Computed values

SrIrPdGaSn (P4/nmm) / r²SCAN / absorption of a small sphere in water (400 to 700 nm): 25 μm²/μm³ / absorption of a small sphere in water (700 to 1350 nm): 5.9 μm²/μm³
rhombohedral Pt-Al-Sn compound Pt$_{2}$AlSn$_{4}$ (R-3m) / r²SCAN / mean Bader charge (Pt): -1.64 e / mean Bader charge (Al): 1.53 e / mean Bader charge (Sn): 0.44 e
C26H20N2O2S4 (P-1) / r2SCAN+rVV10 shifted to the HSE06 gap / refractive index at long wavelengths: 2.12 / electronic permittivity: 4.48 / refractive index at 589 nm: 2.68 / birefringence at long wavelengths: 0.846 / birefringence at 589 nm: 2.079 / onset of direct absorption at 1 per μm: 1.55 eV
trigonal magnesium hafnium chloride (MgHfCl$_{6}$) (P-31c) / r2SCAN+rVV10 / electrons per atom (filled shells, Hf 5d): 2.4 / electrons per atom (filled shells, Cl 3p): 5.5 / band centre from the valence band top (filled shells, Cl 3p): -1.43 eV
monoclinic tantalum nitride (Ta$_{32}$N$_{3}$) (P2/m) / r²SCAN / mean Bader charge (Ta): 0.17 e / mean Bader charge (N): -1.86 e
tetragonal magnesium cobalt rhodium nitride (MgCoRh$_{2}$N) (P4/mmm) / r²SCAN / unscreened plasma energy of free electrons: 3.08 eV / lowest plasmon: 13.51 eV / plasmonic quality −ε1/ε2 at 633 nm: 0.47 / sunlight absorbed by an opaque piece: 40 % / daylight through a 10 nm film: 30 % / mean interband ε2 from 800 to 2500 nm: 41
tetragonal Mg-Ni-Pd-Zn compound MgNiPdZn (I-4m2) / r²SCAN / states at the Fermi level: 0.24 per eV per atom
rhombohedral Ba-Ir-Cu compound BaIr$_{2}$Cu (R3m) / r²SCAN / permittivity at 633 nm (ε1): 4.5 / permittivity at 633 nm (ε2): 13
monoclinic URh2K2Se6 (C2/m) / r2SCAN+rVV10 / hole mass (along b): 27 m_e / hole mass (at 18° from the normal to the bc plane): 44 m_e
π-GdBO$_{3}$ (C2/c) / r²SCAN / mean Bader basin volume (Gd): 14.1 Å³ / mean Bader basin volume (B): 1.2 Å³ / mean Bader basin volume (O): 13.8 Å³
orthorhombic manganese gallium boride (Mn$_{5}$Ga$_{2}$B$_{2}$) (Cmce) / r²SCAN / states at the Fermi level: 0.32 per eV per atom
tetragonal Fe-Pd-Ag compound Fe$_{2}$Pd$_{3}$Ag (P4/mmm) / r²SCAN / interband ε2 (3 eV): 13 / interband ε2 (5 eV): 5.4